{"formula": "the reaction CH4* → CH3* + H* on Mo(321) precovered with 5.4 C per nm²", "case": "1.11 nm² cell", "xc": "RPBE//rev-vdW-DF2", "remark": "the layer has a lower arrangement that the search missed; the surface itself rearranges; counts from the reactant's rearranged layer; any barrier to entering the layer is left out", "energy of the activated complex relative to the reactant in the gas phase [eV]": 0.38}
{"formula": "reaction Ru(EtCp)(dmpd)* → Ru(dmpd)* + (EtCp)* on Ru(0001) precovered with 0.6 dmpd per nm²", "case": "1.59 nm² cell, dmpd: 2,4-dimethylpentadienyl", "xc": "optB88-vdW//rev-vdW-DF2", "remark": "the same calculation in rev-vdW-DF2 missed its lab check on clean surfaces' barriers; any barrier to entering the layer is left out; DFT didn't follow the whole path; the saddle is mainly another motion than the bond's breaking", "energy of the activated complex relative to the reactant in the gas phase [eV]": -0.14}